Computed values

BaSr2MgTe4 [P-1]
functional: DFT-HSE06
volume: 36 Å³/atom